DFT results

Calculations on Ni(iPr-amd) adsorbed on Ni/Si-terminated NiSi(010) (axes b < a < c) (iPr-amd: N,N'-diisopropylacetamidinate) with rev-vdW-DF2 yield a shortest bond from adsorbate Ni to surface Si of 2.23 Å, a shortest bond from adsorbate Ni to surface Ni of 2.44 Å, a shortest bond from adsorbate N to surface Ni of 2.07 Å, a shortest bond from adsorbate N to surface Si of 1.84 Å, a longest C-C bond length within the adsorbate of 1.53 Å and a Ni-N bond length within the adsorbate of 2.07 Å.